DFT results

Within r2SCAN, calcium disilicide (I41/amd) (r2SCAN-relaxed structure) is found to have a G/A (ballistic) across (001) of 0.255 ×10¹⁵ S/m², a G/A (ballistic) across (100) of 0.358 ×10¹⁵ S/m², a G/A (ballistic) across (110) of 0.395 ×10¹⁵ S/m², a G/A (ballistic) across (101) of 0.352 ×10¹⁵ S/m² and a G/A (ballistic) across (111) of 0.392 ×10¹⁵ S/m². Within PW6B95-D3(BJ)//ωB97X-D3(BJ) (ωB97X-V for some structures), the post-reaction complex of the ligand exchange MoOF4 + Al(CH3)3 → MoO(CH3)F3 + Al(CH3)2F in the gas phase (singlet state) (remark: not checked against measurements) is found to have a ΔH(298 K) relative to separated reactants of -193.4 kJ/mol. The reaction N-H* + MoCl5 → N-MoCl4* + HCl at a full inhibitor layer of octylphosphonic acid (bound by OctPO3H2 + NH2* → PC8H18O3* + NH3; 4.3 per nm²) on NH2/NH-terminated amorphous Si3N4 (4.3 NH2/nm², 4.3 NH/nm²) (cell footprint 1.16 nm², gas pressure set to 10 Pa) was studied in transition-state theory on rev-vdW-DF2//r2SCAN+rVV10 (remark: not checked against measurements; from a constrained structure, not a true saddle; its edge-sharing tetrahedra may be unusually reactive; one patch of a glass that a learned potential made; other bonds change too; the final products' energy is unknown; the slab has a lower form; with estimated vibrations), where its log10 of net reaction events per site per second at 250 °C, disregarding competing reactions equals -46.5, its log10 of net reaction events per site per second at 400 °C, disregarding competing reactions equals -36.6 and its log10 of net reaction events per site per second at 550 °C, disregarding competing reactions equals -30.3. gaseous W(CO)4(SMe2)⁺ (doublet, cation of: tetracarbonyl(dimethyl sulfide)tungsten) was studied in ωB97X-D3(BJ), where its highest Hirshfeld spin density on any one CO ligand equals 0.17 and its Hirshfeld spin population on the dimethyl sulfide ligand equals 0.02. Within r2SCAN+rVV10, the reaction MoCl5 → MoCl4* + Cl* at a full inhibitor layer of aniline (bound by aniline → C6H6N* + ½ H2; 4.5 per nm²), less one molecule per cell, on bare TiN(100) (1.78 nm² cell) (remark: not checked against measurements) is found to have a ΔE, separated reactants → adsorbed products of -4.42 eV. A Zn atom (bonded to 4 O; to 5 O without the defect; 3.33 Å from the defect) at interstitial H (charge +1; as a hydroxyl; nearest metals Ga at 2.3 Å, Ga at 2.7 Å, In at 2.8 Å, Zn at 2.9 Å and In at 3.0 Å) in non-crystalline InGaZnO4 formed by cooling at 3 kelvin per picosecond was studied in r2SCAN (remark: such values missed their lab check; a learned potential made the glass; includes a lasting rearrangement of the glass), where its ⁶⁷Zn quadrupole coupling constant (C_Q) equals 23.5 MHz and its electric-field-gradient (EFG) asymmetry η equals 0.08. Within PBEsol on HSE06 geometries, F on O's site next to interstitial H in α-quartz SiO2 (P3221) (charge -1, spin 1/2, about C1 symmetry, nucleus: O with 2 Si at 1.61 to 1.65 Å, 1.65 Å from the atom with the most spin) (remark: this charge is never the stable one) is found to have a ¹⁷O Fermi contact term of -14.9 MHz, an anisotropic ¹⁷O hyperfine coupling constant b (A∥ = a + 2b) of -2.41 MHz, a ¹⁷O quadrupolar coupling constant CQ of -5.57 MHz and a Voronoi spin population of the atom of 0.016 electrons. The etch reaction CuCl2(s) + 2 Hdmae(g) → Cu(dmae)2(g) + 2 HCl(g) (dmae = 2-dimethylaminoethoxide) of bulk CuCl2 (C2/m) was studied in HSE06-D3(BJ)//r2SCAN+rVV10 (remark: only r2SCAN+rVV10 has a lab check's verdict), where its overall reaction energy per removed atom equals 2.21 eV. N2H4 on the (111) surface of platinum was studied in r2SCAN+rVV10//rev-vdW-DF2 (remark: the same calculation in rev-vdW-DF2 missed its lab check on binding energies), where its G_ads (harmonic), 10 Pa, 200 °C equals -0.51 eV, its G_ads (harmonic), 10 Pa, 300 °C equals -0.28 eV and its G_ads (harmonic), 10 Pa, 400 °C equals -0.04 eV. Within LAK on r2SCAN geometries, an O atom (bonded to 1 In and 2 Ga; to 2 In and 2 Ga without the defect; 3.51 Å from the defect) at interstitial H (charge -1; as H on metal; nearest metals Ga at 1.7 Å, Ga at 2.2 Å, In at 2.3 Å, In at 2.9 Å and Ga at 3.1 Å) in amorphous In-Ga oxide (In:Ga = 1:1) (remark: such values missed their lab check; a learned potential made the glass; usually not the lowest form at this charge; includes a lasting rearrangement of the glass) is found to have a C_Q(¹⁷O) of 4.35 MHz. Al(CH3)3Br on the (111) surface of molybdenum was studied in rev-vdW-DF2 (remark: some starts fell apart, so it may be short-lived), where its Bader net charge Q_ads equals -0.64 e, its Δφ on adsorption at 1.2 nm² per adsorbate equals -0.03 eV and its wavenumber of the stiffest harmonic adsorbate mode equals 3024 1/cm. The reaction O-H* + O-Zr(C5H5)(NMe2)2* → (O)2Zr(C5H5)(NMe2)* + HNMe2 (later ligand exchange; following O-H* + ZrCp(NMe2)3 → O-Zr(C5H5)(NMe2)2* + HNMe2; the grafted Zr is bonded to one O and two OH of the surface) on OH-terminated α-Al2O3(0001) with a bridging-OH coverage of 15.3 per nm² (surface supercell of 1.37 nm²) was studied in RPBE//r2SCAN+rVV10 (remark: not checked against measurements), where its ΔE_rxn (separated products) equals -1.02 eV, its reaction energy including product desorption, at the best site found equals -1.26 eV, its reaction energy to the adsorbed products, before desorption equals -0.35 eV and its desorption energy E_des (gaseous product) equals -0.68 eV. Within r2SCAN, P42/nmc-phase Hf0.5Zr0.5O2 with 6.25% La and 6.25% Sc cation substitution, compensated by vacancies on 3.12% of the O sites (cell and ions relaxed to zero stress, single Hf14Zr14La2Sc2O62 SQS cell) (remark: the same calculation in r2SCAN+rVV10 missed its lab check; the tetragonal cell is distorted, and is tetragonal only on average) is found to have a direction-averaged clamped-strain static permittivity of 33.7, a minimum principal value of the static relative permittivity tensor at fixed strain of 23.1, an intermediate principal component of the static permittivity tensor (clamped) of 35.3 and a highest principal static relative permittivity at constant strain of 42.6. Within HSE06, wurtzite ZnO doped with 4.17% Mg on the cation sites (cell and ions relaxed to zero stress, single Zn46Mg2O48 SQS cell) (remark: the same calculation in r2SCAN+rVV10 missed its lab check) is found to have an ion-clamped dielectric constant perpendicular to c of 3.67 and an electronic dielectric constant along [0001] of 3.73. gaseous RhCp(CO)(NCMe)⁺ (doublet, cation of: (acetonitrile)(carbonyl)(cyclopentadienyl)rhodium) was studied in ωB97X-D3(BJ), where its shortest central atom–ligand distance d(Rh–C) equals 1.941 Å, its center-to-ligand d_max(Rh–C) equals 2.241 Å, its interatomic distance d(Rh-N) equals 2.059 Å, its θ(C-Rh-Cp) equals 130 deg, its C-Rh-N bond angle equals 96 deg and its ∠(Cp_cent–Rh–N) equals 134 deg. the gas-phase ion-pair formation e⁻ + AlMe3(NMe3) → AlMe3⁻ + NMe3⁺ + e⁻ was studied in ωB97M-V//ωB97X-D3(BJ) (remark: not checked against measurements), where its thermochemical reaction threshold ΔE(0 K) equals 9.09 eV. Within r2SCAN+rVV10, the reaction Si-N + NH3 → Si-NH2 + H-N of one molecule with one Si-N bond in Si2N2O in non-crystalline form (attack at the Si of one SiN4 unit, 1.72 Å bond taken as typical, leaving N shared by 3 Si at 118° and 128° to this bond) (remark: a learned potential made the glass; the attacked bond doesn't fully break) is found to have a ZPE correction to the TS energy (relative to the gas-phase molecule and the empty glass) of 0.01 eV. Within ωB97M(2) with measured sublimation enthalpies and rev-vdW-DF2's formation energy of the solid, the reaction MoO2Cl2(g) + 2 Si2Cl6(g) + 5 H2(g) → MoSi2(s) + 2 SiCl3OH(g) + 8 HCl(g) (remark: the same calculation in ωB97M-V missed its lab check) is found to have an enthalpy of reaction at 298 K of 0.44 eV. Fe_i in GeSi3 (P-4m2) (ordered phase of the alloy) was studied in DD-RSH-CAM (remark: a lower state may be missing; a further charge may be stable; this method missed its lab check), where its minimum stable charge state equals 0.00 e. the gas-phase reaction ZrF3(OH) → ZrF3 + OH was studied in a collision-limit estimate on CCSD(T)//PBE0-D3(BJ) (remark: not checked against measurements), where its log10 of the upper-bound first-order rate constant (s⁻¹) in the high-pressure limit at 200 °C equals -42.2, its log10 of the upper-bound first-order rate constant (s⁻¹) in the high-pressure limit at 300 °C equals -31.9 and its log10 of the upper-bound first-order rate constant (s⁻¹) in the high-pressure limit at 400 °C equals -24.6. one Al atom on free-standing pristine graphene, at 6% biaxial tension (at the transition state for passing through) was studied in r2SCAN+rVV10, where its vertical distance from the sheet midplane equals 0.00 Å, its q_Bader(Al) equals 2.41 e, its Hirshfeld magnetic moment of Al equals 0.08 μ_B, its net magnetic moment (spin) equals 1 μ_B, its distance of closest approach between Al and C atoms equals 1.82 Å and its distortion energy of the sheet equals 9.99 eV. A Zn atom (neighbours O at 1.97, 1.99 and 1.99 Å; H at 1.86 Å; nearest metal Ga at 2.57 Å; 1.86 Å from the defect) at an O vacancy holding one H (charge 0; as H on metal; the missing O was bonded to 2 In and 2 Zn; nearest metals Zn at 1.9 Å, In at 2.1 Å, In at 2.3 Å, Zn at 2.4 Å and Ga at 2.7 Å) in amorphous indium gallium zinc oxide with an atomic ratio of In:Ga:Zn = 2:1:2 was studied in r2SCAN (remark: not checked against measurements; a learned potential made the glass; it may ionize in a larger cell; the isotropic part lacks core polarization; this form is never the stable one in HSE06), where its Fermi contact term a_iso for ⁶⁷Zn equals 24.1 MHz, its ⁶⁷Zn hyperfine principal value (smallest in magnitude) equals 13.5 MHz, its intermediate-magnitude principal value of the ⁶⁷Zn hyperfine tensor equals 20.6 MHz and its principal ⁶⁷Zn hyperfine coupling constant of largest magnitude equals 38.2 MHz. Within PBE0-D3(BJ)//ωB97X-D3(BJ), the ionizing electron–Mo(C6H6)(CO) collision in the gas phase that yields the Mo(CO) cation, a neutral C6H6 fragment and 2 free electrons (remark: not checked against measurements) is found to have a thermochemical reaction threshold ΔE(0 K) of 9.01 eV. Slip by 1/3[-12-10] on (10-10) in InAs (P63mc) (between atomic planes 1.24 Å apart, between its closer planes) was studied in HSE06 on r2SCAN geometries (remark: not checked against measurements; the cell has little or no gap), where its unstable SFE with both in-plane and out-of-plane relaxation equals 1374 mJ/m². a NiAl(001)/PbTiO3(001)/NiAl(001) capacitor (P4mm film, Ni-terminated electrodes) under short-circuit boundary conditions (tFE = 17 cation layers, PbO-terminated, NiAl (CsCl type) strained to the FE lattice, sharp interfaces, single domain) was studied in LDA on r2SCAN+rVV10 geometries (remark: the same calculation in HSE06 missed its lab check; a band edge may be pinned at the Fermi level), where its electron injection barrier at the electrode from which the polarization points away equals 0.89 eV, its Schottky barrier for electrons ΦBn (P toward the contact) equals 0.23 eV, its φBp at the interface where P points from the electrode into the film equals 0.73 eV and its EF − EV at the interface that the polarisation points towards equals 1.38 eV. Within ωB97M-V//r2SCAN+rVV10, the reaction Ni(acac)* + Hacac(g) → Ni(acac)2* + H* (on O) at a top Ni atom (originally bonded to 5 O) on adsorbate-free NiO(100) (cell area 1.38 nm²) (remark: not checked against measurements; crowded by its periodic images) is found to have a reaction energy of ligand uptake of -1.36 eV. A C atom (in C5H13O2Si; bonded to 2 H and 2 C) of the adsorbed product of the step O-H* + Si(nPr)(OMe)3 → O-Si(nPr)(OMe)2* + MeOH on hydroxylated monoclinic HfO2(-111) surface (2.3 terminal OH/nm², 2.3 bridging OH/nm²) (θ = 0.76 nm⁻²) was studied in PBEsol ΔSCF on r2SCAN+rVV10 geometries (remark: not checked against measurements; the product may have lower forms), where its core-level C 1s binding-energy shift (relative to C bonded to 2 H and 2 C in gaseous Si(nPr)(OMe)3) equals -0.89 eV. HfCl4 adsorbed on a full inhibitor layer of pyrrole (bound by pyrrole → C4H4N* + ½ H2; 4.7 per nm²) on bare tungsten(110) (supercell area of 1.48 nm²) was studied in transition-state theory on rev-vdW-DF2//r2SCAN+rVV10 (remark: not checked against measurements; with estimated vibrations), where its Arrhenius desorption activation energy of the intact molecule at 250 °C equals 0.44 eV, its log10 k_des (k_des in s⁻¹) for desorption of the intact molecule at 150 °C equals 11.2, its log10 k_des (k_des in s⁻¹) for desorption of the intact molecule at 250 °C equals 12.2 and its log10 k_des (k_des in s⁻¹) for desorption of the intact molecule at 350 °C equals 12.9. Within r2SCAN, Na impurity in nickel monosilicide (Pnma) (chemical-potential range limited by precipitation of the pure elements or by vacancies forming spontaneously, without other compounds as competing phases) (remark: this method missed its lab check) is found to have an activation energy for Si-vacancy-mediated diffusion at equilibrium under Ni-rich conditions, referenced to the most stable site of 2.17 eV and a Q (V_Si mechanism, equilibrium, Si-rich, from the most stable site) of 3.12 eV. Within r2SCAN+rVV10, the RP-type layered perovskite Sr2TiO4 ((001) film clamped to the lattice of SrMoO3, space group Fmm2) (remark: not checked against measurements) is found to have a relative contribution of O orbitals to the VB edge of 0.98 and a Ti contribution to the conduction band minimum of 0.94. B in place of one Si atom in the top plane of the Si-terminated NbSi2(10-12) surface (B relaxes off the site) was studied in rev-vdW-DF2 (remark: this method missed its lab check on pure metals), where its formation energy of substitutional B at the Si site relative to BH3(g) − 3/2 H2(g) and Si(s) equals 0.17 eV and its impurity segregation energy, E(this site) − E(same site type 4.1 Å deep) equals -0.41 eV. the elementary step O2* → 2 O* on IrAl(110) with mixed Al/Ir termination was studied in optB88-vdW//rev-vdW-DF2 (remark: not checked against measurements), where its ΔE of reaction with adsorbates at infinite separation equals -4.44 eV.